polar orthorhombic (space group No. 29) Hf0.5Zr0.5O2 with Si on 6.25% of cation sites and uncompensated V_O on 3.12% of the O sublattice, stress-free, one quasi-random Hf15Zr15Si2O62 cell | DFT (PBEsol) (remark: not checked against measurements; the polar phase is strongly distorted) | cell length a 5.246 angstrom | b-axis lattice constant 5.028 angstrom | c-axis lattice constant 5.033 angstrom